Simulation summary

Task: estimate the r2SCAN result for BaGaH5 [Pmn21, no. 31].
Answer: density 3.59 g cm⁻³, E_hull (compound itself excluded from the hull) -4 meV per atom and cohesive energy per atom 2.70 eV atom⁻¹

Task: estimate the r2SCAN result for Ba2CaO8P2 [C2/m, no. 12].
Answer: density 3.76 g cm⁻³, E_hull (compound itself excluded from the hull) 60 meV per atom and cohesive energy per atom 5.83 eV atom⁻¹

Q: What does r2SCAN give for Ca5Ir19P12 [P-62m, no. 189]?
A: The density is 12.88 g cm⁻³, the E_hull (compound itself excluded from the hull) is -10 meV per atom, the cohesive energy per atom is 5.98 eV atom⁻¹ and the density of states at the Fermi energy is 0.34 per eV per atom.

Task: estimate the r2SCAN result for FeMnP2 [Pmc21, no. 26].
Answer: density 6.06 g cm⁻³, E_hull (compound itself excluded from the hull) 4 meV per atom, cohesive energy per atom 4.17 eV atom⁻¹ and density of states at the Fermi energy 0.32 per eV per atom

Q: What does r2SCAN give for orthorhombic NiGe [Pnma]?
A: The density is 8.21 g cm⁻³, the E_hull (compound itself excluded from the hull) is -38 meV per atom, the cohesive energy per atom is 4.52 eV atom⁻¹ and the density of states at the Fermi energy is 0.29 per eV per atom.

Q: What does r2SCAN give for Ca5Mn3O24Ti5Y3 [P1, no. 1]?
A: The density is 4.64 g cm⁻³ and the E_hull (compound itself excluded from the hull) is 18 meV per atom.

Task: estimate the r2SCAN result for Ag3BiTe3 [R-3, no. 148].
Answer: density 7.54 g cm⁻³, E_hull (compound itself excluded from the hull) 30 meV per atom and cohesive energy per atom 2.66 eV atom⁻¹

Q: What does r²SCAN+rVV10 give for Rb3AuPb4 [Pmmn]?
A: The density is 6.68 g cm⁻³, the E_hull (compound itself excluded from the hull) is -18 meV per atom and the cohesive energy per atom is 2.67 eV atom⁻¹.

Q: What does r2SCAN give for Li2SrSiO4 [P3121]?
A: The density is 3.56 g cm⁻³, the E_hull (compound itself excluded from the hull) is -20 meV per atom and the cohesive energy per atom is 5.52 eV atom⁻¹.

Task: estimate the r2SCAN result for BaB2S4 [Cc].
Answer: density 3.15 g cm⁻³, E_hull (compound itself excluded from the hull) -36 meV per atom and cohesive energy per atom 4.90 eV atom⁻¹

Q: What does r2SCAN give for LaNi2Sn2 [P4/nmm, no. 129]?
A: The density is 8.07 g cm⁻³, the E_hull (compound itself excluded from the hull) is -14 meV per atom, the cohesive energy per atom is 4.53 eV atom⁻¹ and the density of states at the Fermi energy is 0.63 per eV per atom.

Task: estimate the r2SCAN result for orthoferrite FeO3Sm.
Answer: density 7.27 g cm⁻³ and E_hull (compound itself excluded from the hull) -15 meV per atom
In the lab, it shows a density of 7.239 g/cm³ (single crystal, X-ray density, X-ray diffraction).

Q: What does r²SCAN+U give for Cu2I4Mn [I-42m, no. 121]?
A: The density is 5.00 g cm⁻³ and the E_hull (compound itself excluded from the hull) is 21 meV per atom.

Q: What does r2SCAN give for Ir3Si [I4/mcm, no. 140]?
A: The density is 18.31 g cm⁻³, the E_hull (compound itself excluded from the hull) is 29 meV per atom, the cohesive energy per atom is 6.91 eV atom⁻¹ and the density of states at the Fermi energy is 0.58 per eV per atom.
In the lab, it shows a density of 18.511 g/cm³ (X-ray).

Task: estimate the r2SCAN result for Ca4AsI5 [C2/m].
Answer: density 3.92 g cm⁻³, E_hull (compound itself excluded from the hull) 8 meV per atom and cohesive energy per atom 3.54 eV atom⁻¹

Task: estimate the r2SCAN result for B3NiTi [Cmcm, no. 63].
Answer: density 5.55 g cm⁻³, E_hull (compound itself excluded from the hull) 46 meV per atom, cohesive energy per atom 6.30 eV atom⁻¹ and density of states at the Fermi energy 0.32 per eV per atom

Task: estimate the r2SCAN result for N3SrW [P1, no. 1].
Answer: density 7.25 g cm⁻³, E_hull (compound itself excluded from the hull) 53 meV per atom and cohesive energy per atom 5.64 eV atom⁻¹

Task: estimate the r2SCAN result for tetragonal MgO6Sr2W.
Answer: density 6.44 g cm⁻³, E_hull (compound itself excluded from the hull) -48 meV per atom and cohesive energy per atom 6.05 eV atom⁻¹

Q: What does r2SCAN give for KO6SbW [Ima2, no. 46]?
A: The density is 5.35 g cm⁻³, the E_hull (compound itself excluded from the hull) is -27 meV per atom and the cohesive energy per atom is 5.23 eV atom⁻¹.
In the lab, KO6SbW (pyrochlore-related, Fd-3m) shows a density of 5.4886 g/cm³ (powder, calculated from X-ray cell).

Task: estimate the r2SCAN result for Li2CdSiS4 [Pmn21].
Answer: density 2.84 g cm⁻³, E_hull (compound itself excluded from the hull) -31 meV per atom and cohesive energy per atom 3.73 eV atom⁻¹
Experiment gives it a density of 2.88 g/cm³ (orthorhombic, X-ray density).

Task: estimate the r2SCAN result for As4CdGa2Sn [I-4, no. 82].
Answer: density 5.48 g cm⁻³, E_hull (compound itself excluded from the hull) 19 meV per atom and cohesive energy per atom 2.99 eV atom⁻¹

Q: What does r²SCAN+rVV10 give for Pb4SSe3 [P4/mmm, no. 123]?
A: The density is 8.06 g cm⁻³, the E_hull (compound itself excluded from the hull) is 7 meV per atom and the cohesive energy per atom is 3.61 eV atom⁻¹.

Task: estimate the r²SCAN+rVV10 result for AlBBaF2O3 [P63/m, no. 176].
Answer: density 4.55 g cm⁻³, E_hull (compound itself excluded from the hull) -20 meV per atom and cohesive energy per atom 6.33 eV atom⁻¹

Q: What does r2SCAN give for N4Th3 [R-3m, no. 166]?
A: The density is 10.50 g cm⁻³, the E_hull (compound itself excluded from the hull) is -234 meV per atom and the cohesive energy per atom is 7.12 eV atom⁻¹.
Measurements on it find a density of 10400 kg/m³ (hexagonal).